1. LaPrI6 (Amm2): HSE06 (remark: 4f levels left out) computed Eg 2.58 eV
2. CaCr2O4 (Cmcm): r2SCAN+U shifted to the HSE06 gap long-wavelength limit of the optical refractive index n∞ 2.11, optical dielectric constant 4.46, refractive index n (λ = 589 nm) 2.16, birefringence Δn at long wavelengths 0.027, birefringence Δn at 589 nm 0.031, Abbe number 30